Calculated properties

formula; symmetry; system; theory; γ_surf [J/m^2]
CsK2; P6_3/mmc; (10-11)-oriented surface, outermost layer a half layer of K, subsurface 2 K; DFT (r2SCAN); 0.1
rhombohedral perovskite lanthanum chromite; -; (11-20)-oriented surface, outermost layer 2 O, subsurface O; r2SCAN+U; 1.5
Ti2Te3; P2_1/m; (10-1)-oriented surface, outermost layer Te, subsurface Te and TiTe; r2SCAN+rVV10; 0.3
Zr2NiP; P2_1/m; (001)-oriented surface, outermost layer Zr, subsurface P; DFT (r2SCAN); 2.3
chromium(II) orthosilicate (Cr2SiO4); Fddd; (001)-oriented surface, outermost layer 2 O, subsurface Cr2Si; r2SCAN+U; 1.1
Ca8Ga2Al; C2/m; (010) surface, ending in Ca8Ga2Al over Ca8Ga2Al; DFT (r2SCAN); 0.7
HfFeSi; Pnma; (001) surface, ending in Hf over Si; DFT (r2SCAN); 2.6
vanadium arsenide (VAs); Cmcm; (111)-oriented surface, outermost layer a half layer of V, subsurface As; DFT (r2SCAN); 1.4